Q: What does r2SCAN give for P on Si's site at the threading edge (a-type) dislocation in SiC [P63mc] (4H polytype, Burgers vector 1/3⟨11-20⟩, line along [0001], glide plane (1-100), lowest core structure found, one defect per 10.1 Å of line) (remark: not checked against measurements)?
A: The (+1/0) transition level above the bulk valence band maximum for the defect at the dislocation core is 0.99 eV and the (0/-1) transition level above the bulk valence band maximum for the defect at the dislocation core is 1.24 eV.

Task: estimate the r2SCAN result for Si on P's site at the In core of the 90° Shockley partial in indium phosphide InP [F-43m] (Burgers vector 1/6⟨112⟩, line along ⟨110⟩, glide plane (111), core structure: glide set, with the double-period reconstruction, one defect per 16.7 Å of line) (remark: not checked against measurements).
Answer: Fermi level above the bulk VBM at which the defect in the bulk changes between charge states 0 and -1 0.08 eV

Q: What does r2SCAN give for interstitial Zn at the perfect screw dislocation in Si [Fd-3m] (Burgers vector 1/2⟨110⟩, line along ⟨110⟩, core structure: glide set, reconstructed with a double period, one defect per 15.4 Å of line) (remark: not checked against measurements)?
A: The Fermi level above the bulk VBM at which the defect in the bulk changes between charge states +2 and +1 is 0.03 eV and the Fermi level above the bulk VBM at which the defect in the bulk changes between charge states +1 and 0 is 0.40 eV.

Task: estimate the r2SCAN result for Ti on Ga's site at the As core of the 90° Shockley partial in gallium arsenide GaAs [F-43m] (Burgers vector 1/6⟨112⟩, line along ⟨110⟩, glide plane (111), core structure: glide set, with the double-period reconstruction, one defect per 16.0 Å of line) (remark: not checked against measurements; includes the potential of a charged line, which depends on the cell).
Answer: (-1/-2) transition level above the bulk valence band maximum for the defect at the dislocation core 0.70 eV